CH<sub>3</sub>OH(ads) → CH<sub>2</sub>OH(ads) + H(ads) on Al<sub>3</sub>Sc(111) with mixed Al/Sc termination by RPBE//rev-vdW-DF2 (remark: not checked against measurements) => reaction energy with each species adsorbed separately 0.38 eV
diamond cubic Si in Fd-3m, interstitial Ge, in its lowest form at each charge by HSE06 => E(2+/0) - E<sub>VBM</sub> 0.60 eV, dε(+2/0)/dP, referenced to the VBM -4 meV/GPa, pressure derivative of the (+2/0) level depth below the conduction-band minimum -14 meV/GPa